Relaxed structures from a DFT study of an N vacancy near the interface of Si3N4 on the polar faces of Al0.25Ga0.75N

They can include metastable forms and reference structures, such as a clean host or a free molecule. Learned potentials proposed many of the starting structures, and made any amorphous part.

A reaction's end (Al20Ga55H23N145Si50, charge +1), relaxed in r2SCAN:
293
Lattice="11.4786 0 0 -0.4415 11.4701 0 -0.3003 -0.2072 23.7841" pbc="T T T"
H 7.24 10.429 0.003
N 10.128 1.194 0.415
N 0.08 6.598 0.534
N 6.682 2.072 0.616
N 0.793 3.432 0.68
N 9.185 4.422 0.656
N 6.175 5.109 0.808
N 10.563 9.698 0.832
N 4.289 11.032 0.793
N 1.661 0.443 0.908
N 4.054 2.696 0.896
N 3.155 5.8 0.907
N 8.341 7.429 0.909
N 5.26 8.067 0.912
N 2.13 8.879 0.853
N 7.437 10.494 0.991
Ga 8.689 2.521 1.118
Al 0.391 1.67 1.307
Ga 2.656 4.045 1.277
Ga 11.022 4.819 1.337
Ga 10.186 7.86 1.33
Al 9.233 10.972 1.31
Ga 6.464 0.281 1.44
Ga 3.38 0.921 1.429
Ga 1.822 7.018 1.369
Al 0.854 10.196 1.402
Ga 7.913 5.644 1.473
Al 4.795 6.308 1.451
Ga 6.998 8.673 1.528
Ga 3.893 9.305 1.531
Ga 5.72 3.415 1.69
N 8.728 2.505 3.137
N 0.342 1.75 3.223
N 9.22 10.936 3.218
N 2.594 4.038 3.297
N 10.983 4.819 3.253
N 10.126 7.842 3.284
N 0.871 10.085 3.306
N 6.517 0.241 3.357
N 3.486 0.957 3.38
N 7.851 5.572 3.382
N 4.842 6.337 3.372
N 1.751 7.1 3.356
N 6.955 8.63 3.437
N 3.9 9.322 3.44
N 5.699 3.362 3.531
Ga 1.677 0.449 3.915
Ga 10.081 1.249 3.897
Ga 0.833 3.51 3.92
Ga 9.214 4.277 3.909
Al 3.052 5.806 3.895
Ga 10.557 9.654 3.921
Ga 7.014 2.006 4.001
Ga 3.873 2.755 4.002
Al 6.12 5.123 4.049
Ga -0.02 6.589 3.968
Ga 8.356 7.371 3.983
Al 5.225 8.088 4.023
Al 2.136 8.849 3.996
Ga 7.453 10.445 3.968
Ga 4.33 11.15 4.046
N 3.005 5.832 5.826
N 1.692 0.462 5.88
N 10.09 1.236 5.852
N 6.995 1.954 5.932
N 3.893 2.752 5.933
N 0.786 3.541 5.88
N 9.258 4.288 5.862
N 6.12 5.067 5.905
N -0.028 6.549 5.917
N 8.344 7.37 5.911
N 5.196 8.133 5.896
N 2.162 8.848 5.891
N 10.538 9.656 5.867
N 7.417 10.462 5.912
N 4.37 11.133 5.985
Ga 0.382 1.741 6.54
Ga 8.773 2.501 6.525
Ga 5.668 3.269 6.545
Ga 2.567 4.051 6.528
Al 10.99 4.792 6.5
Ga 7.898 5.564 6.506
Ga 4.767 6.329 6.535
Al 1.725 7.085 6.48
Ga 10.126 7.875 6.526
Ga 6.98 8.646 6.513
Al 3.892 9.365 6.526
Ga 0.832 10.145 6.548
Ga 9.212 10.922 6.531
Al 6.545 0.208 6.553
Ga 3.449 0.966 6.571
N 6.534 0.211 8.445
N 10.994 4.783 8.397
N 7.838 5.55 8.433
N 1.728 7.088 8.369
N 6.946 8.624 8.45
N 3.921 9.327 8.411
N 3.421 0.999 8.525
N 0.415 1.697 8.51
N 8.761 2.499 8.455
N 5.631 3.281 8.495
N 2.61 4.003 8.482
N 4.823 6.315 8.484
N 10.112 7.908 8.463
N 0.847 10.189 8.514
N 9.211 10.914 8.48
Ga 9.207 4.308 9.032
Ga -0.037 6.595 9.02
Ga 8.32 7.359 9.016
Al 5.22 8.09 9.036
Ga 10.09 1.231 9.112
Ga 6.98 1.995 9.1
Al 3.897 2.754 9.11
Ga 0.84 3.511 9.132
Al 6.11 5.031 9.052
Ga 3.018 5.81 9.098
Ga 2.152 8.851 9.109
Ga 7.43 10.406 9.091
Ga 4.305 11.13 9.076
Al 1.715 0.451 9.166
Ga 10.56 9.691 9.186
N 9.196 4.305 10.949
N 6.128 4.995 10.943
N -0.019 6.635 10.941
N 8.341 7.378 10.921
N 5.206 8.081 10.919
N 3.901 2.759 11.007
N 2.962 5.832 11.042
N 7.427 10.407 11.048
N 4.258 11.044 11.012
N 1.684 0.45 11.088
N 10.068 1.289 11.053
N 7.037 1.974 11.067
N 0.817 3.487 11.129
N 2.176 8.8 11.073
N 10.555 9.75 11.203
Ga 10.967 4.86 11.525
Ga 6.46 0.161 11.6
Al 8.784 2.572 11.579
Ga 5.668 3.224 11.638
Ga 7.86 5.614 11.577
Ga 4.781 6.263 11.561
Ga 10.097 7.896 11.597
Ga 6.978 8.591 11.563
Al 3.922 9.261 11.61
Ga 3.471 0.963 11.717
Al 0.351 1.699 11.656
Al 1.667 7.066 11.673
Ga 2.602 4.049 11.792
Ga 9.127 11.019 11.761
Ga 0.941 10.112 11.864
H 0.233 1.494 13.235
H 3.709 1.121 13.296
N 6.081 -0.001 13.431
N 8.93 2.939 13.384
N 10.788 5.193 13.447
N 6.967 8.273 13.448
N 8.067 5.761 13.49
N 4.999 6.095 13.459
N 1.388 7.15 13.543
N 9.984 7.81 13.49
N 4.05 8.683 13.555
N 5.57 3.132 13.737
N 2.953 4.251 13.67
N 9.009 -0.008 13.803
N 1.579 9.836 13.808
H -0.019 4.529 13.868
Si 9.14 4.559 13.93
H 4.258 9.618 13.947
H 6.543 3.379 13.955
Si 8.384 7.405 13.995
Si 5.477 7.607 14.041
Si -0.219 6.834 14.104
Si 4.553 4.643 14.224
H 0.44 2.648 14.285
Si 2.376 8.341 14.315
H 9.314 10.969 14.351
Si 5.591 1.334 14.458
Si 6.947 11.175 14.492
Si 8.824 1.716 14.564
N 0.546 3.383 14.998
Si 2.17 3.879 15.13
Si 0.905 10.613 15.1
N 7.249 1.377 15.156
N 1.53 0.812 15.408
N 10.674 10.652 15.501
N 9.197 4.319 15.6
N 3.356 2.724 15.747
N 8.447 7.837 15.702
N 4.644 0.456 15.79
N 10.084 1.836 15.759
N 5.67 7.642 15.752
N 6.58 10.167 15.797
N -0.384 6.781 15.855
Si 10.612 3.456 16.017
N 4.703 4.819 15.963
N 2.792 8.043 16.009
Si -0.111 0.809 16.116
Si 3.017 1.166 16.198
H 9.039 5.116 16.2
N 1.951 5.241 16.249
Si 7.019 8.57 16.287
Si 9.799 7.572 16.717
Si 4.354 7.916 16.747
N 1.28 10.023 16.744
Si 5.249 10.849 16.779
Si 4.528 3.336 16.863
H 6.401 2.049 16.96
Si 0.505 5.754 16.994
Si 3.433 5.373 17.069
Si -0.373 10.196 17.121
N 4.236 9.561 17.397
N 11.078 4.207 17.459
Si 2.5 9.169 17.457
N 5.678 2.359 17.617
H 6.802 6.055 17.698
N 10.285 8.907 17.739
N -0.158 0.313 17.836
N 2.607 1.316 17.874
N 9.404 6.436 17.929
N 6.805 0.1 18.045
N 4.041 6.687 17.956
N 7.057 8.739 18.002
N 3.483 3.988 18.09
H 1.927 0.64 18.199
H 8.751 2.16 18.378
N 0.62 6.757 18.433
Si 7.934 6.007 18.636
Si 7.334 10.335 18.715
N 9.612 2.205 18.919
Si 2.69 2.712 18.866
Si 10.053 3.888 18.88
Si 5.893 1.26 19.029
Si 10.303 0.668 19.214
N 8.353 4.436 19.17
Si 10.579 6.513 19.205
N 2.121 8.877 19.207
N 8.939 10.647 19.29
Si 10.091 9.291 19.422
Si 6.483 8.104 19.566
Si 4.261 6.259 19.671
Si 1.616 7.289 19.789
N 4.917 -0.045 19.858
N 1.314 3.021 19.901
N 10.929 4.975 19.912
N 3.811 2.342 20.097
N 5.417 4.9 20.057
N 2.556 5.861 20.137
N 7.515 6.869 20.102
N 4.879 7.895 20.128
N 9.926 7.782 20.153
N 6.603 9.74 20.162
N 6.444 2.462 20.251
Si 7.131 4.058 20.279
N -0.034 9.947 20.291
Si 1.129 4.666 20.451
Si 1.693 10.117 20.462
Si 4.75 9.704 20.644
N 2.1 0.403 20.674
Si 4.951 3.365 20.675
Si 3.768 0.797 20.787
H -0.44 10.714 20.841
N 10.854 0.9 20.935
Si 0.943 1.672 21.026
Si 8.728 7.383 21.307
N 0.722 7.356 21.419
H 0.117 8.174 21.362
N 3.12 9.864 21.548
H 7.468 0.874 21.727
Si 7.23 10.039 21.763
N 8.261 0.263 21.95
N 7.407 4.414 22.001
N 0.775 4.743 22.161
N 9.597 6.051 22.213
N 8.24 8.75 22.173
Si 9.686 1.242 22.288
N 9.956 3.023 22.308
N 5.523 9.993 22.279
N 4.32 0.879 22.413
N 4.858 3.574 22.379
H 5.49 6.207 22.425
Si -0.115 6.203 22.5
H 0.473 9.95 22.573
Si 0.243 3.21 22.718
Si 8.974 4.449 22.66
Si 5.909 4.851 22.819
Si 4.076 10.696 22.83
H 0.678 10.586 22.923
Si 4.826 2.173 23.334
H 1.92 8.652 23.617
H 10.203 9.462 23.593
H 7.989 7.379 23.68
H 4.976 7.936 23.676

A reaction's end (Al20Ga55H23N145Si50, charge +1), relaxed in r2SCAN:
293
Lattice="11.4786 0 0 -0.4415 11.4701 0 -0.3003 -0.2072 23.7841" pbc="T T T"
H 7.321 10.335 0.013
N 10.202 1.189 0.425
N 0.083 6.618 0.535
N 0.766 3.464 0.744
N 9.205 4.43 0.676
N 7.03 1.995 0.777
N 6.166 5.07 0.785
N 2.162 8.905 0.824
N 10.604 9.696 0.8
N 4.333 11.082 0.798
N 1.692 0.45 0.852
N 3.973 2.734 0.917
N 3.145 5.808 0.903
N 8.352 7.401 0.919
N 5.275 8.053 0.911
N 7.492 10.433 1.002
Ga 8.772 2.51 1.249
Al 0.423 1.655 1.327
Ga 10.187 7.875 1.333
Al 9.272 10.963 1.308
Ga 6.569 0.293 1.431
Ga 3.407 0.913 1.442
Ga 2.631 4.094 1.401
Ga 10.989 4.875 1.396
Al 4.802 6.28 1.449
Ga 1.838 7.053 1.362
Al 0.887 10.215 1.376
Ga 5.798 3.236 1.468
Ga 7.893 5.614 1.476
Ga 7.015 8.645 1.545
Ga 3.934 9.332 1.506
N 0.388 1.748 3.237
N 8.826 2.522 3.247
N 9.258 10.942 3.22
N 11.005 4.84 3.292
N 10.143 7.851 3.285
N 0.898 10.098 3.289
N 6.557 0.219 3.372
N 3.515 0.962 3.381
N 5.718 3.339 3.397
N 2.6 4.059 3.36
N 7.868 5.563 3.385
N 4.852 6.333 3.367
N 1.77 7.118 3.352
N 6.977 8.62 3.45
N 3.926 9.327 3.423
Ga 1.715 0.453 3.929
Ga 10.13 1.244 3.938
Al 3.069 5.829 3.918
Ga 10.586 9.661 3.92
Ga 7.038 2.016 3.957
Ga 3.934 2.767 3.977
Ga 0.843 3.511 3.952
Ga 9.238 4.291 3.957
Al 6.125 5.078 3.994
Ga 0.004 6.612 3.983
Ga 8.37 7.362 3.986
Al 5.244 8.084 4.017
Al 2.164 8.866 3.985
Ga 7.483 10.441 3.972
Ga 4.372 11.152 4.036
N 3.019 5.845 5.84
N 1.715 0.466 5.89
N 10.122 1.231 5.886
N 7.015 1.961 5.913
N 3.918 2.759 5.919
N 0.799 3.544 5.904
N 9.279 4.303 5.899
N 6.132 5.056 5.87
N -0.007 6.559 5.93
N 8.362 7.369 5.915
N 5.213 8.134 5.892
N 2.182 8.857 5.886
N 10.563 9.658 5.87
N 7.445 10.461 5.919
N 4.391 11.136 5.983
Al 6.569 0.216 6.538
Ga 8.788 2.502 6.52
Ga 5.691 3.267 6.535
Ga 2.591 4.054 6.522
Al 11.009 4.804 6.519
Ga 7.901 5.565 6.503
Ga 4.792 6.326 6.522
Al 1.743 7.099 6.487
Ga 10.14 7.88 6.53
Ga 6.997 8.649 6.508
Al 3.912 9.371 6.521
Ga 9.235 10.919 6.541
Ga 3.476 0.973 6.562
Ga 0.406 1.742 6.561
Ga 0.854 10.15 6.552
N 6.55 0.216 8.437
N 11.009 4.792 8.413
N 7.844 5.556 8.434
N 1.74 7.099 8.376
N 6.958 8.628 8.449
N 3.934 9.332 8.41
N 3.437 1.006 8.523
N 0.432 1.702 8.528
N 8.774 2.503 8.457
N 5.645 3.286 8.491
N 2.625 4.008 8.481
N 4.839 6.318 8.477
N 10.122 7.914 8.47
N 0.861 10.196 8.521
N 9.227 10.916 8.491
Ga 9.215 4.314 9.03
Al 6.12 5.035 9.049
Ga -0.025 6.605 9.026
Ga 8.329 7.364 9.015
Al 5.233 8.093 9.031
Ga 10.102 1.236 9.113
Ga 6.993 1.999 9.094
Al 3.912 2.76 9.104
Ga 0.855 3.519 9.134
Ga 3.032 5.817 9.09
Ga 2.166 8.859 9.112
Ga 7.441 10.409 9.085
Ga 4.321 11.136 9.064
Al 1.733 0.457 9.17
Ga 10.573 9.695 9.19
N 6.133 5.002 10.942
N -0.015 6.643 10.948
N 8.347 7.385 10.924
N 5.212 8.087 10.917
N 3.909 2.767 11.004
N 9.199 4.312 10.952
N 2.967 5.841 11.037
N 7.435 10.41 11.046
N 4.265 11.05 11.005
N 1.699 0.458 11.1
N 10.075 1.295 11.058
N 7.042 1.978 11.066
N 0.822 3.495 11.133
N 2.181 8.807 11.08
N 10.564 9.757 11.209
Ga 10.97 4.867 11.524
Ga 6.468 0.164 11.591
Al 8.789 2.578 11.578
Ga 5.677 3.233 11.634
Ga 7.864 5.621 11.576
Ga 4.786 6.27 11.554
Ga 10.1 7.904 11.601
Ga 6.982 8.596 11.563
Al 3.929 9.267 11.607
Ga 3.489 0.973 11.707
Al 0.357 1.707 11.656
Al 1.671 7.071 11.674
Ga 2.605 4.058 11.781
Ga 9.132 11.024 11.755
Ga 0.946 10.119 11.865
H 0.234 1.501 13.235
H 3.779 1.144 13.299
N 6.073 -0.017 13.42
N 8.925 2.943 13.386
N 10.782 5.201 13.45
N 8.063 5.771 13.494
N 4.993 6.101 13.455
N 1.383 7.154 13.545
N 9.979 7.82 13.496
N 6.961 8.28 13.452
N 4.043 8.688 13.558
N 5.561 3.141 13.73
N 2.942 4.262 13.66
N 8.996 -0.007 13.804
N 1.568 9.838 13.819
H -0.027 4.536 13.867
Si 9.133 4.565 13.928
H 4.252 9.624 13.947
H 6.532 3.382 13.961
Si 8.38 7.414 14
Si 5.469 7.612 14.039
Si -0.226 6.841 14.106
Si 4.543 4.649 14.213
H 0.425 2.644 14.275
Si 2.369 8.345 14.314
Si 5.557 1.326 14.425
H 9.297 10.969 14.351
Si 6.931 11.175 14.488
Si 8.803 1.716 14.559
N 0.533 3.377 14.992
N 7.223 1.377 15.141
Si 2.153 3.885 15.114
Si 0.884 10.605 15.111
N 1.503 0.806 15.404
N 10.653 10.64 15.523
N 9.187 4.32 15.599
N 3.339 2.728 15.727
N 8.44 7.853 15.711
N 4.62 0.448 15.774
N 10.065 1.831 15.761
N 5.655 7.643 15.754
N 6.56 10.168 15.797
N -0.397 6.79 15.862
Si 10.598 3.449 16.008
N 4.685 4.827 15.954
N 2.776 8.047 16.011
Si -0.133 0.803 16.119
Si 3 1.169 16.17
H 9.037 5.12 16.199
N 1.93 5.244 16.239
Si 7.003 8.573 16.288
Si 9.788 7.581 16.731
Si 4.34 7.921 16.748
Si 4.511 3.339 16.844
N 1.264 10.03 16.763
Si 5.228 10.852 16.773
H 6.372 2.041 16.925
Si 0.484 5.748 16.991
Si 3.414 5.384 17.053
Si -0.39 10.192 17.141
N 4.216 9.564 17.404
N 11.063 4.195 17.456
Si 2.483 9.162 17.459
N 5.657 2.353 17.59
H 6.786 6.058 17.672
N 2.584 1.331 17.842
N 10.284 8.906 17.782
N -0.191 0.309 17.856
N 9.385 6.433 17.927
N 6.797 0.104 18.038
N 4.009 6.695 17.957
N 7.026 8.735 18.006
N 3.458 3.995 18.069
H 1.974 0.61 18.196
H 8.685 2.175 18.361
N 0.592 6.734 18.44
Si 7.905 6.012 18.624
Si 7.299 10.324 18.719
Si 2.681 2.717 18.834
N 9.553 2.202 18.893
Si 10.015 3.883 18.861
Si 5.888 1.271 19.017
Si 10.218 0.658 19.189
N 8.334 4.445 19.159
Si 10.549 6.496 19.209
N 2.071 8.857 19.212
N 8.904 10.627 19.316
Si 10.074 9.279 19.473
Si 6.447 8.104 19.576
Si 4.247 6.26 19.67
N 4.908 -0.038 19.838
Si 1.586 7.259 19.79
N 1.286 2.996 19.908
N 10.902 4.949 19.912
N 5.417 4.916 19.992
N 3.786 2.346 20.064
N 2.526 5.828 20.135
N 7.483 6.867 20.092
N 4.842 7.903 20.141
N 6.411 2.486 20.215
N 9.896 7.755 20.164
N 6.57 9.74 20.166
Si 7.116 4.06 20.269
N -0.072 9.888 20.445
N 2.066 0.36 20.502
Si 1.091 4.655 20.458
Si 1.671 10.065 20.473
Si 4.932 3.391 20.62
Si 3.731 0.782 20.725
Si 4.727 9.733 20.659
Si 0.887 1.545 20.763
N 10.797 0.906 20.907
H -0.469 10.661 20.983
Si 8.684 7.374 21.309
N 0.703 7.335 21.421
H 0.131 8.18 21.382
N 3.091 9.905 21.554
Si 7.201 10.062 21.762
N 8.261 0.262 22.01
N 7.376 4.389 21.996
N 0.734 4.742 22.169
N 9.563 6.045 22.221
N 8.19 8.748 22.156
H 7.452 0.798 22.349
H 0.861 2.065 22.308
N 9.948 3.023 22.327
N 4.745 3.676 22.3
N 5.489 10.097 22.268
N 4.117 0.951 22.386
Si 9.679 1.226 22.351
H 5.542 6.22 22.416
H 2.428 2.86 22.499
Si -0.152 6.221 22.513
Si 8.926 4.451 22.688
Si 5.876 4.838 22.816
Si 4.048 10.816 22.84
Si 0.102 3.343 22.855
Si 3.751 2.495 22.995
H 1.955 8.675 23.588
H 10.242 9.462 23.56
H 7.985 7.347 23.692
H 5.002 7.911 23.675

A reaction's end (Al20Ga55H23N145Si50, charge +1), relaxed in HSE06:
293
Lattice="11.4786 0 0 -0.4415 11.4701 0 -0.3003 -0.2072 23.7841" pbc="T T T"
H 7.26 10.423 0.001
N 10.13 1.193 0.401
N 0.08 6.597 0.525
N 6.707 2.067 0.629
N 0.795 3.428 0.664
N 9.189 4.425 0.652
N 6.191 5.108 0.809
N 2.138 8.878 0.831
N 10.585 9.701 0.8
N 4.303 11.027 0.792
N 1.676 0.434 0.862
N 4.096 2.688 0.919
N 3.164 5.787 0.909
N 8.354 7.434 0.91
N 5.268 8.062 0.914
N 7.449 10.488 0.989
Ga 8.706 2.521 1.115
Al 0.406 1.657 1.282
Ga 2.669 4.028 1.28
Ga 11.031 4.815 1.326
Ga 10.199 7.866 1.321
Al 9.248 10.968 1.298
Ga 6.478 0.274 1.442
Ga 3.389 0.915 1.419
Ga 1.829 7.014 1.351
Al 0.87 10.202 1.38
Ga 7.925 5.649 1.473
Al 4.804 6.301 1.45
Ga 7.006 8.669 1.529
Ga 3.898 9.299 1.523
Ga 5.742 3.417 1.7
N 8.74 2.502 3.134
N 0.356 1.743 3.206
N 10.991 4.816 3.244
N 9.231 10.931 3.208
N 2.603 4.032 3.295
N 1.759 7.097 3.341
N 10.136 7.842 3.276
N 0.881 10.083 3.29
N 6.528 0.238 3.358
N 3.495 0.953 3.372
N 7.862 5.571 3.382
N 4.851 6.333 3.37
N 6.964 8.628 3.437
N 3.909 9.319 3.433
N 5.715 3.361 3.539
Ga 1.688 0.445 3.906
Ga 10.095 1.245 3.884
Ga 0.839 3.506 3.91
Ga 9.224 4.275 3.906
Al 3.059 5.803 3.886
Ga 10.57 9.651 3.912
Ga 7.027 2.002 4.002
Ga 3.886 2.751 3.997
Ga -0.011 6.585 3.959
Ga 8.365 7.371 3.982
Al 5.231 8.085 4.02
Al 2.144 8.845 3.986
Ga 7.462 10.442 3.965
Ga 4.338 11.146 4.041
Al 6.132 5.123 4.052
N 10.098 1.233 5.843
N 3.011 5.829 5.82
N 1.699 0.459 5.872
N 7.004 1.952 5.932
N 3.9 2.749 5.928
N 0.792 3.537 5.871
N 9.265 4.286 5.86
N 6.127 5.067 5.907
N -0.022 6.548 5.91
N 8.352 7.369 5.91
N 5.204 8.131 5.892
N 2.168 8.846 5.883
N 10.546 9.654 5.859
N 7.426 10.459 5.908
N 4.377 11.131 5.98
Ga 0.389 1.738 6.532
Ga 8.783 2.498 6.521
Ga 5.674 3.267 6.541
Ga 2.573 4.049 6.52
Al 10.998 4.79 6.495
Ga 7.906 5.563 6.505
Ga 4.772 6.328 6.531
Al 1.731 7.082 6.473
Ga 10.133 7.874 6.522
Ga 6.986 8.645 6.51
Al 3.899 9.362 6.52
Ga 0.839 10.143 6.54
Ga 9.22 10.921 6.526
Al 6.553 0.205 6.55
Ga 3.455 0.963 6.565
N 6.54 0.209 8.443
N 10.999 4.781 8.393
N 7.843 5.549 8.432
N 1.732 7.086 8.364
N 6.951 8.623 8.447
N 3.925 9.325 8.407
N 3.427 0.997 8.52
N 0.418 1.696 8.503
N 8.766 2.497 8.452
N 5.636 3.28 8.491
N 2.614 4.003 8.475
N 4.826 6.313 8.48
N 10.116 7.907 8.461
N 0.851 10.187 8.507
N 9.216 10.912 8.477
Ga 9.212 4.305 9.03
Al 6.114 5.031 9.05
Ga -0.032 6.594 9.015
Ga 8.323 7.358 9.014
Al 5.225 8.087 9.033
Ga 10.095 1.229 9.107
Ga 6.985 1.994 9.096
Al 3.901 2.754 9.105
Ga 0.846 3.508 9.124
Ga 3.022 5.809 9.095
Ga 2.156 8.85 9.102
Ga 7.433 10.405 9.089
Ga 4.311 11.127 9.07
Al 1.719 0.449 9.158
Ga 10.564 9.69 9.182
N 9.199 4.305 10.948
N 6.129 4.993 10.942
N -0.018 6.633 10.938
N 8.342 7.377 10.92
N 5.208 8.077 10.918
N 10.07 1.287 11.048
N 3.903 2.759 11.003
N 2.962 5.832 11.04
N 7.428 10.405 11.05
N 4.263 11.04 11.007
N 1.686 0.446 11.078
N 7.037 1.973 11.063
N 0.82 3.488 11.12
N 2.175 8.8 11.068
N 10.556 9.749 11.2
Ga 10.971 4.858 11.523
Ga 6.461 0.161 11.601
Al 0.355 1.699 11.643
Al 8.787 2.571 11.575
Ga 5.669 3.223 11.634
Ga 7.862 5.613 11.575
Ga 4.782 6.26 11.561
Ga 10.097 7.894 11.597
Ga 6.979 8.588 11.565
Al 3.921 9.256 11.602
Ga 3.472 0.96 11.705
Al 1.666 7.067 11.672
Ga 2.604 4.048 11.788
Ga 9.129 11.02 11.754
Ga 0.941 10.112 11.859
H 0.247 1.489 13.223
H 3.694 1.114 13.289
N 6.081 0.016 13.436
N 8.932 2.938 13.381
N 10.792 5.193 13.447
N 8.071 5.76 13.487
N 5 6.085 13.461
N 1.381 7.157 13.542
N 9.978 7.807 13.488
N 6.961 8.265 13.45
N 4.044 8.676 13.553
N 5.563 3.126 13.744
N 2.948 4.253 13.67
N 9.004 -0.001 13.809
N 1.572 9.838 13.81
H -0.021 4.532 13.872
Si 9.146 4.559 13.922
H 4.256 9.608 13.942
H 6.533 3.376 13.961
Si 8.381 7.401 13.998
Si 5.471 7.599 14.04
Si -0.225 6.836 14.103
Si 4.544 4.637 14.229
H 0.447 2.643 14.293
Si 2.369 8.346 14.315
H 9.306 10.979 14.357
Si 5.594 1.344 14.468
Si 6.943 11.187 14.498
Si 8.826 1.721 14.565
N 0.548 3.382 14.998
Si 2.168 3.887 15.133
Si 0.904 10.614 15.107
N 7.25 1.382 15.163
N 1.527 0.812 15.42
N 10.675 10.654 15.51
N 9.199 4.316 15.589
N 3.35 2.73 15.748
N 8.445 7.847 15.704
N 4.642 0.468 15.791
N 10.09 1.837 15.757
N 5.661 7.645 15.752
N 6.571 10.173 15.798
N -0.391 6.788 15.855
Si 10.613 3.457 16.009
N 4.687 4.82 15.968
N 2.785 8.05 16.012
Si -0.11 0.808 16.122
Si 3.015 1.173 16.205
H 9.043 5.111 16.191
N 1.939 5.243 16.253
Si 7.01 8.574 16.281
Si 9.798 7.584 16.723
Si 4.346 7.921 16.748
N 1.278 10.028 16.747
Si 5.242 10.854 16.781
Si 4.513 3.339 16.87
H 6.378 2.039 16.964
Si 0.489 5.757 16.994
Si 3.419 5.377 17.072
Si -0.373 10.198 17.128
N 4.226 9.564 17.396
N 11.067 4.217 17.451
Si 2.493 9.171 17.464
N 5.656 2.351 17.618
H 6.791 6.074 17.694
N -0.159 0.311 17.845
N 10.295 8.911 17.761
N 2.601 1.325 17.879
N 9.4 6.441 17.924
N 6.785 0.102 18.05
N 4.026 6.693 17.957
N 7.043 8.743 17.998
N 3.476 3.995 18.098
H 1.908 0.658 18.192
H 8.724 2.171 18.389
N 0.611 6.756 18.434
Si 7.928 6.019 18.628
Si 7.32 10.335 18.711
N 9.604 2.215 18.895
Si 2.692 2.714 18.879
Si 10.037 3.898 18.861
Si 5.868 1.263 19.032
Si 10.284 0.674 19.206
N 8.341 4.446 19.154
Si 10.569 6.519 19.203
N 2.09 8.891 19.218
N 8.928 10.649 19.285
Si 10.091 9.303 19.449
Si 6.468 8.106 19.56
Si 4.247 6.256 19.669
Si 1.6 7.291 19.792
N 4.904 -0.051 19.866
N 1.316 3.024 19.91
N 10.912 4.976 19.9
N 3.827 2.332 20.095
N 5.408 4.9 20.067
N 2.541 5.863 20.138
N 7.503 6.871 20.094
N 4.865 7.898 20.123
N 6.453 2.469 20.239
N 9.912 7.784 20.152
N 6.59 9.74 20.157
Si 7.126 4.076 20.27
Si 1.105 4.672 20.445
N -0.053 9.936 20.398
Si 1.678 10.126 20.488
Si 4.74 9.707 20.642
N 2.084 0.414 20.698
Si 4.969 3.352 20.68
Si 3.76 0.79 20.802
N 10.826 0.905 20.917
H -0.454 10.725 20.917
Si 0.906 1.677 21.02
Si 8.713 7.383 21.301
N 0.706 7.349 21.409
H 0.123 8.184 21.366
N 3.107 9.881 21.558
H 7.47 0.865 21.698
Si 7.22 10.033 21.756
N 8.252 0.255 21.952
N 7.413 4.435 21.986
N 0.726 4.745 22.149
N 9.583 6.06 22.213
N 8.22 8.743 22.169
Si 9.674 1.239 22.283
N 9.925 3.019 22.307
N 5.515 9.984 22.272
N 4.339 0.881 22.421
N 4.922 3.548 22.386
H 5.474 6.198 22.431
H 2.761 3.454 22.487
Si -0.137 6.205 22.489
H 2.441 2.783 22.571
Si 0.203 3.205 22.704
Si 8.969 4.455 22.657
Si 5.927 4.852 22.819
Si 4.08 10.699 22.831
Si 4.875 2.157 23.354
H 1.929 8.66 23.596
H 10.228 9.469 23.562
H 8.001 7.385 23.682
H 4.986 7.926 23.68
